Simulation summary

compound  space group  method  result
Al1 Ru1 Sc2  P4/mmm  r2SCAN  ρλ product along the least favorable axis 17.8 ×10⁻¹⁶ Ω m²
Ca1 Ir4 Si2  P4₂/mnm  r2SCAN  ρλ product along the least favorable axis 25.4 ×10⁻¹⁶ Ω m²
Au5 La4 Zn3  Pm  r2SCAN  ρλ product along the least favorable axis 27.1 ×10⁻¹⁶ Ω m²
Te2 Zn1 Zr6  P6̄2m  r2SCAN  ρλ product along the least favorable axis 40.4 ×10⁻¹⁶ Ω m²
Au2 Mg1 Sr1  R3̄m  r2SCAN  ρλ product along the least favorable axis 24.3 ×10⁻¹⁶ Ω m²
Rb9O2  P21/m  r2SCAN+rVV10  ρλ product along the least favorable axis 193 ×10⁻¹⁶ Ω m²; spin polarization P of the electric current 17 %
Ga1 Rh3 Sc4  P4/mmm  r2SCAN  ρλ product along the least favorable axis 21.2 ×10⁻¹⁶ Ω m²
Fe3 Pt4 Ta2  C2/m  r2SCAN  ρλ product along the least favorable axis 21.8 ×10⁻¹⁶ Ω m²; spin polarization P of the electric current 1 %
Cl6 Ir1 Ni1  P3̄1c  r2SCAN+U+rVV10  ρλ product along the least favorable axis 61.7 ×10⁻¹⁶ Ω m²; spin polarization P of the electric current 100 %
Ga6 Mg5  Cmmm  r2SCAN  ρλ product along the least favorable axis 44.9 ×10⁻¹⁶ Ω m²
Pt3 Y5  P6₃/mcm  r2SCAN  ρλ product along the least favorable axis 29.8 ×10⁻¹⁶ Ω m²
Cu4 Ni5  I4/mmm  r2SCAN  ρλ product along the least favorable axis 8.15 ×10⁻¹⁶ Ω m²; spin polarization P of the electric current 63 %
Au6 Ba2 Bi1 Zn1  C2/m  r2SCAN  ρλ product along the least favorable axis 57.9 ×10⁻¹⁶ Ω m²
Ni2RhPt  I-4m2  r2SCAN  ρλ product along the least favorable axis 12.0 ×10⁻¹⁶ Ω m²; spin polarization P of the electric current -9 %
Tl3Sc2VSe6  C2/m  r2SCAN+rVV10  ρλ product along the least favorable axis 525 ×10⁻¹⁶ Ω m²; spin polarization P of the electric current -9 %
La5 Pb3 Ru1  P6₃/mcm  r2SCAN  ρλ product along the least favorable axis 65.8 ×10⁻¹⁶ Ω m²